According to HSE06@PBE, Au2 Cl3 I3 Rb2 (#42) (in the unit cell of Cs2Au2I3Cl3) has a computed direct band gap of 1.017 eV.
At the PBEsol level, sodium arsenide (NaAs) (#19) shows a lattice constant a of 5.912 Å, a lattice constant b of 6.177 Å, a c-axis length of 10.46 Å, a mass per unit volume of 3.406 g cm⁻³, a mean nearest-neighbour distance of 2.703 Å and a minimum Na–neighbor distance d_min of 2.927 Å.
At the PET-OMat-S (machine-learned potential) level, Ag3 As2 Ca3 P1 (#174) shows a heat of formation of -0.8 eV atom⁻¹.
According to r2SCAN, Cu2 P2 Si1 (#47) (P = 20 GPa) has a density of states within about 0.2 eV of the Fermi energy of 0.289 states/eV per atom.